DFT results

Ga3AlAs4 (Cm) | DFT (PBE) | shortest interatomic contact 2.483 angstrom